Computed values

Formula & System & Theory & Remark & Activation energy from the local Arrhenius slope for gaseous product desorption at 250 °C [eV] & log10 of the rate coefficient for desorption of the gaseous product in s⁻¹ at 250 °C \\
\hline
aminated (001) facet of monoclinic HfO$_2$ with bridge sites occupied by NH$_2$ at 3.8 groups/nm² and OH at 3.8 groups/nm² & reaction C4H9S* + H* → BuSH at a full inhibitor layer of butanethiol (bound by BuSH + NH2* → C4H9S* + NH3; 3.8 per nm²), 1.06 nm² surface unit cell & transition-state theory on HSE06-D3(BJ)//r2SCAN+rVV10 & r2SCAN+rVV10 missed its lab check on layers' densities and losses; the slab has a lower form & 1.23 & 6.1 \\